Sb_{Te} (site 2 of 2) in Mo2SSeTe2 in P3m1, trigonal (x_Sb = 25%) was studied in r²SCAN, where its calculated HOMO-LUMO energy gap ΔEHL equals 0.000 eV.
Ti2PtNiSi2 in Pmc21 was studied in LDA, where its calculated HOMO-LUMO energy gap ΔEHL equals 0.000 eV.
Va_{O}^{×} in cubic perovskite SrSiO3 (40 atoms per supercell) was studied in HSE06@PBE, where its calculated HOMO-LUMO energy gap ΔEHL equals 2.092 eV.
Within LDA, P_{i}^{×} in cristobalite-like BPO4 (30 atoms per supercell) is found to have a calculated HOMO-LUMO energy gap ΔEHL of 0.771 eV.
In_{Ga} in GaAl2N3 in Cmc2_1, orthorhombic (1 out of 4) was studied in LAK, where its calculated HOMO-LUMO energy gap ΔEHL equals 3.428 eV.
Within GGA-PBE, Hg_{Ga} (site 3 of 3) in ordered Ga0.5Al0.5As in P3m1, trigonal (1 out of 9) is found to have a calculated HOMO-LUMO energy gap ΔEHL of 0.000 eV.
Within HSE, In2Ga3As3Sb2 in P1 is found to have a calculated HOMO-LUMO energy gap ΔEHL of 0.025 eV.
Within r²SCAN, Ga_{Sn} (next to 4 S and 2 Se) in ordered SnS1.25Se0.75 in R3m, rhombohedral (x_Ga = 12.5%) is found to have a calculated HOMO-LUMO energy gap ΔEHL of 0.000 eV.
Within r²SCAN, ordered Sn0.125Si0.875 in R3, rhombohedral is found to have a calculated HOMO-LUMO energy gap ΔEHL of 0.097 eV.
Within PBEsol+D3(BJ)-ATM, In substituting for Mg (7-fold site) in Mg3Sb2 in P-3m1 (1 in 27) is found to have a calculated HOMO-LUMO energy gap ΔEHL of 0.000 eV.
A neutral Mo-on-Se antisite in MoSSe in P-6m2 (24-atom cell) was studied in rev-vdW-DF2, where its calculated HOMO-LUMO energy gap ΔEHL equals 0.000 eV.
Within LDA, Pb6S5Se in P2/m is found to have a calculated HOMO-LUMO energy gap ΔEHL of 0.025 eV.
Within HSE06@PBE, Bi_{Sb}^{×} (site 2 of 3) in BiSb3Se2Te4 in P1, triclinic (30 atoms per supercell) (remark: doubtful: the k-points may have missed a band edge, or a crossing of bands) is found to have a calculated HOMO-LUMO energy gap ΔEHL of 0.097 eV.
Within GGA-PBE, Ge_{i}^{×} in Ge3N4 in I-43d, cubic (28 atoms per supercell) is found to have a calculated HOMO-LUMO energy gap ΔEHL of 0.035 eV.
Ni_{Si} in cubic SrSi2 (1 out of 16) was studied in GGA-PBE, where its calculated HOMO-LUMO energy gap ΔEHL equals 0.000 eV.
Al_{Si} in ordered Si0.5Ge0.5 in Pmma, orthorhombic (1 out of 16) was studied in GGA-PBEsol, where its calculated HOMO-LUMO energy gap ΔEHL equals 0.000 eV.